Simulation summary

BaSrTi2O6 [Fm-3m] was studied in MS2, where its formation energy equals -3.26 eV per atom.
Within r2SCAN meta-GGA, triclinic FeGe(OH)6 [P1] is found to have a cohesive energy of 4.07 eV per atom.
Within HSE06 hybrid DFT, trigonal Cr2N (chromium heminitride) [P-31m] is found to have a net magnetic moment of 0.07 μB per atom.
A15 triniobium aluminide [Pm-3n] was studied in revPBE+D3, where its spin moment of Nb equals 0.00 μB.
tetragonal LaOBr (lanthanum oxide bromide) [P4/nmm] was studied in HSE06 hybrid DFT, where its lattice constant a equals 4.076 Å and its lattice constant c equals 8.516 Å. Experimentally, LaOBr (P4/nmm) has a = 4.159 Å (PbFCl type).
B3 aluminum monophosphide (at the r2SCAN geometry) was studied in QSGW, where its calculated band gap equals 2.99 eV. When AlP (F-43m) is measured, the band gap is 2.52 eV.
Within DFT (PBE), cubic TmPt3 [Pm-3m] is found to have a lattice constant a of 4.090 Å. Experiment gives it a = 4.042 Å (ordered Cu3Au type).
Within r²SCAN+rVV10, TiBr4 [Pa-3] is found to have a calculated band gap of 2.97 eV.